Simulation summary

Measurements on CoFe2O4 (spinel, Fd-3m) at ambient pressure find a saturation moment per atom of 0.529 μB (0 K). LDA gives CoFe2O4 (Fd-3m) (at 20 GPa) a magnetization M of 0.71 μB per atom.
r²SCAN gives the manganese chloride MnCl2 (C2/m, monoclinic) (under +1.5% shear between [010] and [100]) a magnetization M of 0.00 μB per atom.
LDA predicts that the Ru-Co-Ni compound RuCo4Ni2 (Cm, monoclinic) (+1.6% (010) biaxial strain, out-of-plane dimension fixed) has a magnetization M of 0.99 μB per atom.
HSE gives the cesium silver chromium chloride Cs2AgCrCl6 (P-3m1, trigonal) ([11-20] axis strained uniaxially by -1%) a magnetization M of 0.30 μB per atom.